Nb2AsP (Imm2, No. 44), under uniaxial strain of +1% in the [100] direction, other dimensions fixed by MACE-MPA-0 (machine-learned potential) → energy relative to the unstrained cell 1.703 meV/atom, uniaxial stress, positive in tension 3.236 GPa
Janus PtSSe (P3m1) by PBE+D3(BJ) → elastic constant C33 52.91 GPa, elastic constant C44 49.48 GPa
SnPbCd2Zn4Te8 (Pm, No. 6), (010)-plane biaxial strain: +1.2% by PET-MAD-S 1.6 (machine-learned potential) → volume 33.3 Å³/atom
AuSbS2 (C2/m, No. 12) by PBEsol+D3(BJ) (remark: doubtful) → mean Fermi velocity 8.254 10⁵ m/s
RuIr2Si6 (P-3m1) by r2SCAN → volume 15.2 Å³/atom
HfTaMoSi6 (P2, No. 3) by PBEsol → shortest distance from Hf to its first shell of neighbours 2.633 Å, longest distance from Hf to its first shell of neighbours 2.828 Å
Cd3Mg3SSe5 (P3m1) by PBEsol → hole mass (harmonic mean over directions) 0.394 m_e, shear modulus (Hill average) 14.90 GPa, Young's modulus (Hill average) 40.74 GPa, elastic constant C11 72.81 GPa, elastic constant C12 44.07 GPa
CdBe4Se5 (I-4m2, No. 119) by SevenNet-0+D3(BJ) (machine-learned potential) → volume 18.8 Å³/atom